Simulation summary

the copper interstitial (Cu_i) in the vicinity of the Si(001)–SiO2 interface (structural model 2) (2.7 Å into the Si from interface 1, bonded to 1 O + 6 Si at charge +1, bonded to 1 O + 1 Si at charge -1) was studied in HISS (remark: one site in one model; includes a wider rearrangement of the stack; its depth differs with its charge), where its (+1/-1) charge transition level above the Si VBM equals 1.12 eV. Au on Si's site near the interface of Si4O5N2 on Si(001) (3.4 Å into the Si from interface 1) was studied in TASK (remark: one site in one model), where its (0/-1) charge transition level above the Si VBM equals 0.30 eV. Ge on Si's site near the interface of HfO2/SiO2 on Si(001) (0.7 Å into the amorphous SiO2 from interface 2, the first interface of SiO2 with HfO2, at a site bonded to 4 O) was studied in DFT-HSE06 (remark: one site in one model; includes a wider rearrangement of the stack; not converged with the cell's size; this method missed its lab check), where its (0/-2) charge transition level above the Si VBM equals 0.18 eV, its (0/-2) charge transition level below the CBM of Si equals 0.95 eV, its ε(0/-2) − E_VBM, a-SiO2 equals 3.73 eV, its energy from the 0/-2 transition level up to the amorphous SiO2 CBM equals 3.74 eV, its ε(0/-2) − E_VBM, a-HfO2 equals 3.37 eV and its energy from the 0/-2 transition level up to the amorphous HfO2 CBM equals 2.18 eV. Within DFT-HSE06, H-decorated N_Si near the (001) Si–HfO2 interface (2.1 Å beneath the top (001) surface of Si in contact with HfO2, interface 1) (remark: one site in one model; includes a wider rearrangement of the stack; its depth differs with its charge; this method missed its lab check) is found to have a (+2/0) charge transition level above the Si VBM of 0.26 eV.